First-principles data

r²SCAN+rVV10 gives Ag2BeCl6 (C2, #5) a volume of 22 Å³/atom.
DFT-LDA predicts that RuTcTa$_2$ (Fm$\bar{3}$m, cubic) has a depth of absorption at 30.4 nm by TDDFT of 6.7 nm, a depth of absorption at 58.4 nm by TDDFT of 6.3 nm, a reflectance at 30.4 nm by TDDFT of 3.05 % and a reflectance at 58.4 nm by TDDFT of 31.5 %.
HSE06 hybrid DFT gives YGaS2 (R-3m) a calculated band gap of 1.4 eV.
r²SCAN, quasi-harmonic to first order predicts that Al$_2$YC$_2$ (P$\bar{3}$m1, trigonal) has a mean linear thermal expansion at 300 K by r2SCAN of 7.4 10⁻⁶/K, a mean linear thermal expansion from 300 to 1000 K by r2SCAN of 9.1 10⁻⁶/K, a mean Grüneisen parameter at 300 K by r2SCAN of 1.42 and a thermal pressure coefficient at 300 K by r2SCAN of 3.39 MPa/K.
r2SCAN meta-GGA gives CuLi$_2$Ge (Fm$\bar{3}$m, cubic) a width of the hyperbolic range of photon energy of 0.00 eV, a chroma C* of 17, a lightness L* of 77, a redness a* of 10, a yellowness b* of -13 and a least plasma energy over polarisations of 7.60 eV.
r2SCAN meta-GGA gives Tl$_3$BO$_3$ (P6$_3$/m, hexagonal) a density of 7.94 g/cm³, an energy above competing phases of -44 meV/atom and a cohesive energy of 4.45 eV/atom.
r²SCAN+rVV10 gives AgLaSb$_2$ (P4/nmm, tetragonal) a magnetic moment of 0.0 μB/atom.
r2SCAN meta-GGA predicts that GaPdY (Pnma, orthorhombic) has a magnetic moment of 0.0 μB/atom.